An inhibitor layer of phenol (bound by phenol → C6H5O* + ½ H2) on bare molybdenum(110) (1.54 nm² cell) was studied in r2SCAN+rVV10 (remark: this method missed its lab check on layers' densities and losses), where its saturated surface coverage, with filling stopped when sites run out or the energy gain per further molecule is more than 2.0 eV below that of the first equals 2.6 molecules per nm².
the reaction C2F3I(g) + e⁻ → C2F3⁺(g) + I(g) + 2e⁻ (parent molecule: trifluoroiodoethylene) was studied in B2GP-PLYP-D3(BJ)//ωB97X-D3(BJ) (remark: this method's mean absolute error is over its lab check's limit; a ground state's spin is unsure), where its thermochemical reaction threshold ΔE(0 K) equals 12.81 eV.
a substrate-free HfO2 film with a thickness of 8 cation layers, cut parallel to the (101) plane of the polar Pca21 crystal (polar axis c, in-plane lattice relaxed, with areas as cut, bare, faces named by its polarization as cut) was studied in r2SCAN+rVV10 (remark: this method missed its lab check; the film left that phase as it relaxed, and what it became depends on the search), where its deviation of the cation interplanar spacing d_7,8 from its bulk value (planes indexed from the surface with positive polarization charge) equals -1.5 %.
a shorted metal/GaN/metal structure ((0001)-oriented wurtzite film, Ti(0001) electrodes) (8 cation planes thick, hcp Ti strained to fit the film, single domain) was studied in HSE06 band edges on the r2SCAN+rVV10 line-up (remark: this method missed its lab check; an electrode reconstructed; an interface reacted; carriers spilled into the film in r2SCAN+rVV10, so barriers and fields reflect a pinned band edge, not the interface; in GaN, electron barriers came out too high and hole barriers too low), where its electron SBH at the interface on the tail side of the polarization vector equals 0.36 eV, its φ_Bn at the interface where P points from the film into the electrode equals 1.66 eV, its p-type SBH (polarization away from the interface) equals 2.87 eV and its hole Schottky barrier height with polarization pointing toward the interface equals 1.56 eV.
Within ωB97M-V//r2SCAN+rVV10, the reaction [C2F3O2]* + Ru(EtCp)2 → EtCp* + [C2F3O2]Ru(EtCp) (Ru(EtCp)2 = bis(ethylcyclopentadienyl)ruthenium) at a full inhibitor layer of CF3COOH (bound by CF3COOH + NH2* → C2O2F3* + NH3; 3.4 per nm²) on amorphous Si3N4 with 4.3 NH2 and 4.3 NH per nm² (1.16 nm² cell) (remark: not checked against measurements; a structure isn't fully relaxed; from a constrained structure, not a true saddle; its edge-sharing tetrahedra may be unusually reactive; one patch of a glass that a learned potential made; other bonds change too; the slab has a lower form) is found to have a transition-state energy relative to the separated reactants of 5.86 eV and an activation barrier from the adsorbed state of 6.68 eV.
Pb on Zr's site in monoclinic ZrO2 [P21/c] (charge 0, atom: O with 1 Pb at 2.17 Å and 3 Zr at 2.18 to 2.27 Å, 2.2 Å from the defect) was studied in PBEsol ΔSCF on r2SCAN geometries (remark: such values missed their lab check), where its O 1s BE shift referenced to the same crystallographic site in the pristine host equals 0.03 eV and its ΔE_B(O 1s) relative to the perfect-crystal O site average equals 0.25 eV.
A Zn atom (bonded to 4 O and 1 H; to 4 O without the defect; 2.04 Å from the defect) at an O vacancy holding one H (charge -1; as H on metal; the missing O was bonded to 1 In and 3 Zn; nearest metals Ga at 1.5 Å, In at 1.8 Å, Zn at 2.5 Å, Zn at 2.6 Å and Zn at 3.3 Å) in amorphous indium gallium zinc oxide with an atomic ratio of In:Ga:Zn = 1:1:4 was studied in HSE06 on r2SCAN geometries (remark: such values missed their lab check; a learned potential made the glass; metals trap two of the electrons, and in HSE06 such forms are almost never as stable as charge +1), where its ⁶⁷Zn quadrupole coupling C_Q (eQV_zz/h) equals 19.5 MHz.
Within HSE06, single missing O atom in a stack of monoclinic ZrO2(010) between two TiN(001) electrodes with 5.5 further O atoms per nm² (2.0 Å from the electrode's outer plane at interface 1, at a site bonded to 1 Ti + 2 Zr, 9.2×10¹³ per cm²) (remark: one site in one model; the defect moves or rebonds away from this site; includes another atom's leaving its site) is found to have a change in the electrode's Bader electron count caused by the defect of 1.12.